Calculations on Sn for Si in plane 3 (site 1, with 1 Ge and 3 Si as neighbours) at a contact of amorphous Ti0.50(Si,Ge)0.50 on Si0.5Ge0.5, sample 13 with HSE06 + spin-orbit coupling yield an energy change on segregation from the bulk of 0.17 eV and a Φ_Bn shift of 0.061 eV.

With r2SCAN (our DFT code, unrelaxed, k points: 2, spin: False, spin orbit: False), we obtain for Si-site Sb at the junction of amorphous Co₀.₅₀Si₀.₅₀ with Si (sample no. 2, layer 1, site no. 3, local environment: 4 Co, 2 Si) an energy change on segregation from the bulk of -1.01 eV and a Φ_Bn shift of -0.140 eV.

Calculations on the As_Si defect at film site 8 of Si/a-Ti₀.₆₂Si₀.₃₈ interface sample 1 (coordination environment: 6 Ti, 2 Si) with HSE06 (VASP, unrelaxed, k points: 2) yield an energy change on segregation from the bulk of -0.76 eV and a Φ_Bn shift of -0.095 eV.

Calculations on H₃Ge-GeH₃ bond activation by insertion of Al(SH) with CCSD(T) at the basis limit yield a ΔE‡ for insertion of 99.86 kJ/mol and a reaction energy E_rxn of -113.37 kJ/mol.

Calculations on H₃Si-SiH₃ bond activation by insertion of GaBr with CCSD(T) (Psi4, basis: cc-pV(T+d)Z) yield a singlet-triplet energy difference of the attacking reactant of 330.84 kJ/mol.

Calculations on oxygen on a monolayer of Pd on Ru(0001) at -1.3% strain with BEEF-vdW (Quantum ESPRESSO, free layers: 2, k points: 12, layers: 7) yield an O adsorption energy at 1/4 ML coverage of -0.43 eV.

Calculations on chemisorbed oxygen on Ir(111) with +6.5% lattice strain with BEEF-vdW (VASP, free layers: 3, k points: 16, layers: 6) yield an O adsorption energy at 1/4 ML coverage of -2.11 eV and a work function change at 1/4 ML of 0.00 eV.

Calculations on B hopping along Si⁰-Si³⁺-O at a Si(001)/SiO2 interface, model B (entry 5: Si-Si 2.34 Å, Si-O-Si 137°) with charge +1 with DFT-HSE06 yield a site energy difference (final site minus initial site) of 1.17 eV.

Calculations on an atom of oxygen migrating along Si(0)–Si(II)–O at the model B (001) Si–SiO₂ interface (entry 20, 2.36 Å Si–Si bond, 142° Si–O–Si angle) with HSE06 (VASP, on a learned potential's structure, mesh: 2) yield a formation energy referenced to the atom in crystalline Si of -1.17 eV.

With the mean of r2SCAN and BEEF-vdW, we obtain for the O/Cu(1 ML)/Ni/Cu(111) system subjected to +2.7% strain an O adsorption energy at 1/4 ML coverage of -1.71 eV, an energy of adsorption of additional oxygen from 1/4 up to 1/2 monolayer coverage of -0.45 eV and a layer inversion energy for the two outermost layers under adsorbed oxygen of -0.36 eV per atom.

Calculations on H₃Ge-OH bond activation by insertion of B(OH) with r2SCAN (PySCF) yield a ΔE‡ for insertion of 4.23 kJ/mol.

With HSE06 (VASP, on relaxed structures, cutoff ev: 600, hybrid on mesh: True, spin orbit: False), we obtain for an atom of gallium migrating along Si(0)–Si(II)–O at the model A (001) Si–SiO₂ interface (entry 32, 2.36 Å Si–Si bond, 142° Si–O–Si angle) a site energy difference (final site minus initial site) of -1.75 eV.

With r2SCAN (our DFT code, on a learned potential's structure, mesh ang: 28, transmission mesh ang: 130), we obtain for the Σ11(332) tungsten grain boundary co-doped with boron and nitrogen at interstitial positions 2 and 3 respectively and with silicon substituting on its largest-volume host site a RA of 2.306 fΩ m².

With r2SCAN (our DFT code, on a learned potential's structure, mesh ang: 32), we obtain for a Σ17(410) grain boundary in Cu with O for its roomy atom a grain boundary segregation energy per defect of -0.98 eV.

Calculations on substitutional P on Ge site 1 of plane 2, with 4 Ge nearest neighbors, in sample 3 of an amorphous Ni₀.₅₀Ge₀.₅₀ contact to Ge with r2SCAN (VASP, relaxed) yield an energy change on segregation from the bulk of -0.62 eV, a Φ_Bn shift of -0.379 eV and a dopant-induced volume change of -1.66 Å3.

With RPA (VASP, cutoff ev: 550, free layers: 2, layers: 4), we obtain for the O/W(1 ML)/Mo/W(110) system subjected to +1% strain an adsorption energy E_ads of the O added between 1/2 and 1 ML of -3.69 eV.